Simulation summary

compound	space group	functional	shear modulus [GPa]	elastic modulus [GPa]
Sc-Ni-Ga compound Sc$_{2}$NiGa	No. 225	DFT-r2SCAN	44	115